DFT results

According to rev-vdW-DF2//r2SCAN+rVV10, the reaction Hf(NMe2)4 → Hf(NMe2)3* + NMe2* (Hf(NMe2)4 = tetrakis(dimethylamido)hafnium) at a full inhibitor layer of butylphosphonic acid (bound by BuPO3H2 → PC4H10O3* + ½ H2; 5.4 per nm²), less one molecule per cell, on bare Co(0001) surface (supercell area of 1.47 nm²) (remark: not checked against measurements; a structure isn't fully relaxed; from a constrained structure, not a true saddle; the inhibitors move aside, over an unknown barrier) has an apparent barrier (transition state vs. separated reactants) of 5.04 eV and an Ea from the adsorbed state of 5.65 eV. According to ωB97M-V//r2SCAN+rVV10, the reaction O-[C3H9Si]* + Si(OH)(OtBu)3 → O-Si(OtBu)3* + [C3H9Si]OH (Si(OH)(OtBu)3 = tris(tert-butoxy)(hydroxy)silane) at a full inhibitor layer of (dimethylamino)trimethylsilane (bound by SiMe3(NMe2) + H* → SiC3H9* + C2H7N; 2.8 per nm²), less one molecule per cell, on amorphous SiO2 with 4.1 OH per 100 Å² of surface (supercell area of 1.45 nm²) (remark: not checked against measurements; a higher saddle may lie on the way; one patch of a glass that a learned potential made; the slab has a lower form) has an apparent barrier (transition state vs. separated reactants) of 2.18 eV and an Ea from the adsorbed state of 3.21 eV.